triclinic Fe4SnSe9 (P-1) was studied in r2SCAN+rVV10, where its net magnetization equals 0.00 Bohr magnetons per atom.

La16PtIr15O48 (P-1) was studied in r2SCAN (remark: the magnetic order is undecided), where its net magnetization equals 0.01 Bohr magnetons per atom.

rhombohedral Fe8AuAl (R3m) was studied in r2SCAN, where its net magnetization equals 2.13 Bohr magnetons per atom.

Within r2SCAN+rVV10, tetragonal Cd2GeSiAs4 (I-4) is found to have a net magnetization of 0.00 Bohr magnetons per atom.